DFT results

Within r²SCAN+SOC, germanium replacing bismuth (Ge_Bi) in La3Sn4Bi in I4/mcm (1 out of 4) (remark: doubtful: it includes the strain energy of another functional's geometry) is found to have a substitutional energy of 0.1 eV. Fe substituting for V (next to 4 Mo, 4 Pd and 6 V) in V3Mo2Pd in P4/mmm (1 in 12) was studied in r2SCAN (remark: doubtful: the cells may be in different spin or electronic states, so their differences needn't come from the stated change), where its substitutional energy equals 0.2 eV. Molybdenum replacing cobalt (Mo_Co) in Co3Si in P6_3/mmc (1 out of 18) was studied in PET-OMat-S (machine-learned potential), where its substitutional energy equals 0.5 eV. Silicon replacing gallium (Si_Ga) (site 3 of 5) in InGa5As4Sb2 in Pmm2 (1 out of 10) was studied in r2SCAN, where its substitutional energy equals 1.5 eV. Cobalt replacing silicon (Co_Si) (site 5 of 13) in Sn3Si13 in Cm (1 out of 26) was studied in MACE-MPA-0 (machine-learned potential), where its substitutional energy equals 0.7 eV. Antimony replacing arsenic (Sb_As) (6-fold site) in As2SSe2 in C2/m (1 out of 12) was studied in optB88-vdW (remark: doubtful: it includes the strain energy of another functional's geometry), where its substitutional energy equals -0.3 eV. Within MACE-MPA-0 (machine-learned potential), cobalt replacing nickel (Co_Ni) (next to 3 Ge, 3 Ni, 1 Pt and 3 Si) in Pt3Ni5Ge3Si5 in Cm (1 out of 10) is found to have a substitutional energy of -0.1 eV. Within SevenNet-l3i5 (machine-learned potential), zinc replacing aluminum (Zn_Al) (next to 3 Al, 8 Ru and 3 Ti) in Ti2Ru4PtAl3 in Cm (1 out of 9) is found to have a substitutional energy of 1.4 eV.